Calculated properties

zinc-blende ZnSe in F-43m; r²SCAN; longitudinal acoustic velocity (polycrystalline average) 4.489 km s⁻¹; transverse elastic wave velocity in the polycrystal 2.410 km s⁻¹; Debye temperature ΘD from the average sound velocity 283.4 K [experimental value: longitudinal speed of sound 4.58 km/s, transverse speed of sound 2.46 km/s, Debye temperature 271.7 K (calorimetric, extrapolated to 0 K)]
EuLiTeF in P4/nmm, tetragonal; PBEsol0; magnetic moment 1.75 μB per atom
YLuGe2 in Pmma, orthorhombic, SL with (m, n) = (1, 1); r²SCAN; calculated density 7.768 g cm⁻³; mean NN distance 2.798 angstrom; lattice parameter a 3.912 angstrom; b lattice parameter 4.219 angstrom; lattice parameter c 10.60 angstrom; Y–neighbour distance averaged over the 7 closest atoms 3.003 angstrom
CdHgC2N4 in R-3m, rhombohedral, SL with (m, n) = (2, 2); LDA; average electron effective mass 0.75 m_0
Cd4MgHgSe4Te2 in Pmn21, 2 + 2 superlattice; GGA-PBEsol; average electron effective mass 0.05 m_0
Ti8CoIr in P2_1/m, monoclinic, SL with (m, n) = (2, 2); MACE-MPA-0 (machine-learned potential); Voigt–Reuss–Hill shear modulus 44.57 GPa; Hill-averaged Young's modulus 121.0 GPa; polycrystalline Poisson's ratio ν (Hill average) 0.357; longitudinal acoustic velocity (polycrystalline average) 5.461 km s⁻¹; transverse elastic wave velocity in the polycrystal 2.575 km s⁻¹; Debye temperature ΘD from the average sound velocity 344.8 K
Fe3Ni3C2 in P321, trigonal, SL with (m, n) = (1, 1); r2SCAN-L; 589 nm reflectivity 53.31 %; index of refraction n for 589 nm light 2.814; 589 nm extinction coefficient 3.092; index of refraction n for 193 nm light 1.413; 193 nm extinction coefficient 2.092
VSeS in P-3m1, 4 + 4 superlattice; rev-vdW-DF2; calculated band gap 0.00 eV